First-principles data

* Ba2ZrRuO6 (P4/mmm): DFT (PBEsol) energy of formation -2.63 eV/atom
* Rh2O3(II)-type alumina: PBE+D3(BJ) (remark: doubtful: it includes the strain energy of another functional's geometry) energy of formation -2.95 eV/atom; vs lab value: Al2O3 (rhombohedral, R-3c): formation enthalpy -1675.7 kJ/mol, or -3.4735 eV/atom (298 K)